Crystal & Space group & Functional & Result \\
\hline
AsAu4Bi2PSr4 & Imm2 & GGA-PBEsol & a 4.618 Å; unit-cell parameter b 17.06 Å; length of lattice vector c 8.035 Å \\
AgFeAs & P4/nmm & GGA-PBE & a 3.912 Å; length of lattice vector c 6.117 Å; ρ 8.466 g/cm^3; mean nearest-neighbour distance 2.451 Å; shortest interatomic contact 2.357 Å \\